Computed values

Calculations on orthorhombic Mn8 Sb3 Si3 (space group Fmm2) with r2SCAN meta-GGA yield a bulk modulus of 52 GPa.
Calculations on monoclinic ordered Ni4In1.5Ga0.5N (space group P21/m) with r2SCAN meta-GGA yield an energy of formation of -0.11 eV per atom.
Calculations on monoclinic La2 Mg1 O6 Sn1 (space group P21/c) with HSE06 hybrid DFT yield a calculated least direct gap of 4.81 eV.
Calculations on cubic Ga2 Ge1 Ni3 O8 (space group P213) with r2SCAN+U yield a density of 6.09 g/cm³ and an energy above competing phases of 20 meV/atom.
Calculations on rhombohedral Hf5 La3 N10 Y2 (space group R3m) with r2SCAN meta-GGA yield a density of 9.79 g/cm³, an energy above competing phases of 19 meV/atom, a cohesive energy of 6.84 eV/atom and a states at Fermi level of 0.24 per eV per atom.
Calculations on orthorhombic Ni1 Si3 Zr3 (space group Pnma) (without spin polarization) with r2SCAN meta-GGA yield a density of 5.30 g/cm³, a cohesive energy of 5.78 eV/atom and a states at Fermi level of 0.368 per eV per atom.
Calculations on La2TiIrO6 (space group P21/c) with r2SCAN meta-GGA yield a volume of 12.6 Å³ per atom.
With DFT (PBEsol), we obtain for monoclinic Pt6 Sn5 (space group C2/c) an energy of formation of -0.50 eV per atom.
With r2SCAN, against HSE06's band edges, we obtain for a H interstitial (H_i) in chalcopyrite MgGeP2 a defect's donor level, below the conduction-band bottom of 0.59 eV, a defect's deepest level, from the nearer band edge of 0.59 eV, a defect's acceptor level, above the valence-band top of 1.52 eV and a formation energy of interstitial H⁺ at the valence-band top of 0.44 eV.
When O3 Y2 (Ia-3) is measured, the band gap is 5.8 eV. With G0W0 with spin-orbit coupling, we obtain for tetragonal O3 Y2 (space group P42/nmc) a calculated band gap of 5.12 eV.
In experiments on Bi2 O3 (monoclinic, P21/c), the cohesive energy is 3.573 eV per atom (0 K). In experiments on Bi2 O3 (α, P21/c), the density is 9.39 g/cm³. With r2SCAN meta-GGA, we obtain for cubic Bi2 O3 (space group Fd-3m) a density of 8.54 g/cm³, an energy above competing phases of 36 meV/atom and a cohesive energy of 3.86 eV/atom.
Calculations on monoclinic In2 Ni3 Si2 (space group P21/m) with r2SCAN meta-GGA yield an energy of formation of -0.31 eV per atom.